Crystal & Case & Functional & Remark & Result \\
\hline
PFO(ads) → PO(ads) + F(ads) on the Rh(100) surface & - & r2SCAN+rVV10//rev-vdW-DF2 & the same calculation in rev-vdW-DF2 missed its lab check & activation barrier from the adsorbed reactant 1.15 eV \\
the reaction NH3* → NH2* + H* on Ru(10-15) precovered with 1.2 chd per nm² & 1.69 nm² cell, chd: 1,3-cyclohexadiene & rev-vdW-DF2 & this method missed its lab check on clean surfaces' barriers & activation barrier from the adsorbed reactant 0.91 eV; reverse activation barrier from the separately adsorbed products 1.57 eV \\